DFT results

W(CO)(ads) on W(110) / rev-vdW-DF2 / shortest W-W bond length at the adsorbate/surface interface: 2.48 angstrom / nearest-neighbour C_ads–W_surf distance: 1.99 angstrom / r(W–C) within the adsorbate: 2.19 angstrom / r(W–O) within the adsorbate: 2.35 angstrom / r(C–O) within the adsorbate: 1.22 angstrom